Crystal	System	Theory	Remark	Oxidation energy of the stoichiometric interface (relative to O2 at 0 K, uncorrected) [eV per O added]
short-circuited TaN(111)/Hf0.5Zr0.5O2(001)/TaN(111) capacitor with a polar Pca2_1 film and Ta-terminated electrodes	single-domain ordered alloy with 8 cation layers, abrupt contacts to rock-salt TaN strained to the film's lattice, zero of polarization at cubic fluorite, polarized away from the top contact, where 1/2 O is added per outermost cation	PBEsol with a finer k-mesh on r²SCAN+rVV10 geometries	not checked against measurements; an electrode reconstructed; an electrode reconstructed in the reference capacitor; includes any change in the interface's reconstruction	-5.09